Calculated properties

DFT-r2SCAN run on Al₂InN₃ (Cmc2₁, No. 36) finished: mean atomic volume = 12 Å^3/atom
r²SCAN+rVV10 run on LaCa₂SrSe₄ (P2/m, No. 10) finished: mean atomic volume = 27 Å^3/atom
DFT-r2SCAN run on K₂PtI₆O₁₈ (R3̄, No. 148) finished: mean atomic volume = 15 Å^3/atom
r²SCAN+rVV10 run on PaPbLi₂Cl₈ (P1̄, No. 2) finished: mean atomic volume = 27 Å^3/atom
DFT-r2SCAN run on Zn₃AgLa (Cmcm, No. 63) finished: mean atomic volume = 20 Å^3/atom
r²SCAN+U run on NpIn₂CdCl₈ (P2/m, No. 10) finished: mean atomic volume = 32 Å^3/atom
DFT-r2SCAN run on Pt₇Sr₂BaB₂ (R3̄m, No. 166) finished: mean atomic volume = 18 Å^3/atom
r²SCAN+rVV10 run on AlCa₄N (Cmcm, No. 63) finished: mean atomic volume = 26 Å^3/atom
DFT-r2SCAN run on Ni5Ga (C2/m) finished: mean atomic volume = 11 Å^3/atom
DFT-r2SCAN run on FrAgF3 (I4/mcm) finished: mean atomic volume = 19 Å^3/atom
DFT-r2SCAN run on Sc₃O₇P (R3m, No. 160) finished: mean atomic volume = 13 Å^3/atom
DFT-r2SCAN run on In₆ZrSc₅ (Immm, No. 71) finished: mean atomic volume = 22 Å^3/atom
r²SCAN+rVV10 run on UBa₂K₃Te₆ (C2/m, No. 12) finished: mean atomic volume = 40 Å^3/atom
DFT-r2SCAN run on TiNbMoPd (P4mm) finished: mean atomic volume = 16 Å^3/atom
DFT-r2SCAN run on IrRuLa₆ (R3̄, No. 148) finished: mean atomic volume = 35 Å^3/atom
DFT-r2SCAN run on Sc₅La (R32, No. 155) finished: mean atomic volume = 27 Å^3/atom